| Crystal | Symmetry | Functional | Result |
|---|---|---|---|
| La5Pd6 | Cmmm | r²SCAN | states at the Fermi level per eV per atom of its element (La 5d) 0.92; states at the Fermi level per eV per atom of its element (La 4f) 0.082; states at the Fermi level per eV per atom of its element (Pd 4d) 0.12 |
| BaPt2BiAs | P21/m | r²SCAN | states at the Fermi level per eV per atom of its element (Ba 5d) 0.38; states at the Fermi level per eV per atom of its element (Pt 5d) 0.57; states at the Fermi level per eV per atom of its element (Bi 6s) 0.048; states at the Fermi level per eV per atom of its element (Bi 6p) 0.60; states at the Fermi level per eV per atom of its element (As 4s) 0.040; states at the Fermi level per eV per atom of its element (As 4p) 0.88 |
| LiSrSnN | I4mm, no. 107 | r²SCAN | states at the Fermi level per eV per atom of its element (Sr 4d) 0.13; states at the Fermi level per eV per atom of its element (Sn 5s) 0.043; states at the Fermi level per eV per atom of its element (Sn 5p) 0.41; states at the Fermi level per eV per atom of its element (N 2p) 0.18 |
| Ba<sub>5</sub>Rh<sub>3</sub> | P6<sub>3</sub>/mcm, no. 193 | r²SCAN | states at the Fermi level per eV per atom of its element (Ba 5d) 0.51; states at the Fermi level per eV per atom of its element (Rh 4d) 0.23 |
| Y<sub>4</sub>IrAl | F-43m, no. 216 | r²SCAN | states at the Fermi level per eV per atom of its element (Y 4d) 0.69; states at the Fermi level per eV per atom of its element (Ir 5d) 0.17; states at the Fermi level per eV per atom of its element (Al 3p) 0.32 |
| BaMg<sub>4</sub>AgIn<sub>2</sub> | R-3m, no. 166 | r²SCAN | states at the Fermi level per eV per atom of its element (Ba 5d) 0.73; states at the Fermi level per eV per atom of its element (Ag 4d) 0.017; states at the Fermi level per eV per atom of its element (In 5s) 0.023; states at the Fermi level per eV per atom of its element (In 5p) 0.48 |
| Mg<sub>2</sub>ZrPd<sub>8</sub> | C2/m, no. 12 | r²SCAN | states at the Fermi level per eV per atom of its element (Zr 4d) 0.90; states at the Fermi level per eV per atom of its element (Pd 4d) 0.31 |
| La<sub>2</sub>NiGa<sub>4</sub>Sn<sub>2</sub> | I4/mmm, no. 139 | r²SCAN | states at the Fermi level per eV per atom of its element (La 5d) 0.43; states at the Fermi level per eV per atom of its element (La 4f) 0.14; states at the Fermi level per eV per atom of its element (Ni 3d) 0.63; states at the Fermi level per eV per atom of its element (Ga 4s) 0.094; states at the Fermi level per eV per atom of its element (Ga 4p) 0.21; states at the Fermi level per eV per atom of its element (Sn 5s) 0.064 |
| Zr<sub>2</sub>Cu<sub>2</sub>Al | Cmmm, no. 65 | r²SCAN | states at the Fermi level per eV per atom of its element (Zr 4d) 1.17; states at the Fermi level per eV per atom of its element (Cu 3d) 0.16; states at the Fermi level per eV per atom of its element (Al 3p) 0.39 |
| Y<sub>6</sub>Sb<sub>2</sub>AsSe<sub>3</sub> | C2/m, no. 12 | r²SCAN+rVV10 | states at the Fermi level per eV per atom of its element (Y 4d) 0.55; states at the Fermi level per eV per atom of its element (Sb 5s) 0.004; states at the Fermi level per eV per atom of its element (Sb 5p) 0.10; states at the Fermi level per eV per atom of its element (As 4s) 0.003; states at the Fermi level per eV per atom of its element (As 4p) 0.055; states at the Fermi level per eV per atom of its element (Se 4p) 0.067 |
| LaAcTh<sub>2</sub>As<sub>4</sub> | P2/m, no. 10 | r²SCAN+rVV10 | states at the Fermi level per eV per atom of its element (La 5d) 0.56; states at the Fermi level per eV per atom of its element (La 4f) 0.091; states at the Fermi level per eV per atom of its element (Ac 6d) 0.51; states at the Fermi level per eV per atom of its element (Ac 5f) 0.086; states at the Fermi level per eV per atom of its element (Th 6d) 0.52; states at the Fermi level per eV per atom of its element (Th 5f) 0.25 |
| HfMn<sub>6</sub>Ge<sub>6</sub> | P6/mmm, no. 191 | r²SCAN | states at the Fermi level per eV per atom of its element (Hf 5d) 0.35; states at the Fermi level per eV per atom of its element (Mn 3d) 0.33; states at the Fermi level per eV per atom of its element (Ge 4s) 0.016; states at the Fermi level per eV per atom of its element (Ge 4p) 0.11 |
| Ta<sub>5</sub>Ru<sub>6</sub>Zn | Cmmm, no. 65 | r²SCAN | states at the Fermi level per eV per atom of its element (Ta 5d) 0.91; states at the Fermi level per eV per atom of its element (Ru 4d) 0.76; states at the Fermi level per eV per atom of its element (Zn 3d) 0.006 |
| La2PdIn | P4/mmm | r²SCAN | states at the Fermi level per eV per atom of its element (La 5d) 0.96; states at the Fermi level per eV per atom of its element (La 4f) 0.096; states at the Fermi level per eV per atom of its element (Pd 4d) 0.12; states at the Fermi level per eV per atom of its element (In 5s) 0.034; states at the Fermi level per eV per atom of its element (In 5p) 0.48 |
| VCrFe<sub>14</sub> | Cmmm, no. 65 | r²SCAN | states at the Fermi level per eV per atom of its element (V 3d) 0.35; states at the Fermi level per eV per atom of its element (Cr 3d) 0.53; states at the Fermi level per eV per atom of its element (Fe 3d) 0.35 |
| Co2Rh4Pt3 | C2/m | r²SCAN | states at the Fermi level per eV per atom of its element (Co 3d) 0.92; states at the Fermi level per eV per atom of its element (Rh 4d) 1.16; states at the Fermi level per eV per atom of its element (Pt 5d) 0.72 |
| Ti<sub>5</sub>VGa<sub>3</sub> | P6<sub>3</sub>/mcm, no. 193 | r²SCAN | states at the Fermi level per eV per atom of its element (Ti 3d) 0.89; states at the Fermi level per eV per atom of its element (V 3d) 0.78; states at the Fermi level per eV per atom of its element (Ga 4s) 0.012; states at the Fermi level per eV per atom of its element (Ga 4p) 0.10 |
| K<sub>3</sub>LiCd<sub>2</sub>F<sub>9</sub> | P-3m1, no. 164 | r²SCAN | states at the Fermi level per eV per atom of its element (Cd 4d) 0.29; states at the Fermi level per eV per atom of its element (F 2p) 0.23 |
| MgPt6Sn | P4/mmm | r²SCAN | states at the Fermi level per eV per atom of its element (Pt 5d) 0.85; states at the Fermi level per eV per atom of its element (Sn 5s) 0.073; states at the Fermi level per eV per atom of its element (Sn 5p) 0.19 |
| Y<sub>3</sub>Mg<sub>3</sub>Pt<sub>2</sub>Cu | P-62m, no. 189 | r²SCAN | states at the Fermi level per eV per atom of its element (Y 4d) 1.22; states at the Fermi level per eV per atom of its element (Pt 5d) 0.16; states at the Fermi level per eV per atom of its element (Cu 3d) 0.083 |
| LaCo<sub>2</sub>Sn<sub>2</sub> | P4/nmm, no. 129 | r²SCAN | states at the Fermi level per eV per atom of its element (La 5d) 0.54; states at the Fermi level per eV per atom of its element (La 4f) 0.12; states at the Fermi level per eV per atom of its element (Co 3d) 0.84; states at the Fermi level per eV per atom of its element (Sn 5s) 0.032; states at the Fermi level per eV per atom of its element (Sn 5p) 0.24 |
| Sr<sub>4</sub>Pt<sub>3</sub>Ag | Pmm2, no. 25 | r²SCAN | states at the Fermi level per eV per atom of its element (Sr 4d) 0.24; states at the Fermi level per eV per atom of its element (Pt 5d) 0.087; states at the Fermi level per eV per atom of its element (Ag 4d) 0.015 |
| Y<sub>2</sub>Mg<sub>2</sub>Ge<sub>3</sub> | C2/m, no. 12 | r²SCAN | states at the Fermi level per eV per atom of its element (Y 4d) 0.36; states at the Fermi level per eV per atom of its element (Ge 4s) 0.012; states at the Fermi level per eV per atom of its element (Ge 4p) 0.54 |
| Fe<sub>2</sub>CoPdPt<sub>4</sub> | P4mm, no. 99 | r²SCAN | states at the Fermi level per eV per atom of its element (Fe 3d) 0.81; states at the Fermi level per eV per atom of its element (Co 3d) 1.34; states at the Fermi level per eV per atom of its element (Pd 4d) 0.63; states at the Fermi level per eV per atom of its element (Pt 5d) 0.37 |